{"compound": "SnSi5N8", "space_group": "Pm", "method": "G0W0+BSE", "E_B of the lowest-lying direct exciton [eV]": 0.590, "lowest dipole-allowed exciton energy [eV]": 4.662, "spectral reflectance at 589 nm [%]": 13.37, "refractive index at a wavelength of 589 nm": 2.153}
{"compound": "PbSnTeSe", "space_group": "Pmm2", "system": "-1% [100] uniaxial strain", "method": "HSE06", "length of lattice vector a [Å]": 4.369, "unit-cell edge length b [Å]": 6.284, "lattice parameter c [Å]": 9.164, "mass per unit volume [g/cm^3]": 7.029, "average nearest-neighbour interatomic distance [Å]": 2.994, "minimum distance from Te to its nearest neighbors [Å]": 3.060}
{"compound": "LaPtAuCd2", "space_group": "P4/nmm", "method": "PET-MAD-S 1.6 (machine-learned potential)", "lowest ω_opt(Γ) (< 0 if imaginary) [cm⁻¹]": 39.50}
{"compound": "BiPTe3", "space_group": "R3m", "method": "r2SCAN+D3(BJ)", "conduction-band effective mass [m_e]": 0.14}